Calculated properties

monoclinic Mg$_3$ZnCd (Cm, #8) by HSE06 → volume 21.4 Å³/atom
tetragonal La$_2$GeMoO$_8$ (I-4, #82) by SevenNet-0 (machine-learned potential) → volume 14.0 Å³/atom
tetragonal CoNiCu$_4$ (P4/mmm, #123) by EAM (force field) → volume 11.6 Å³/atom
tetragonal Ti$_8$Mo$_2$CuNi (I4/mmm, #139) by EAM (force field) → volume 16.2 Å³/atom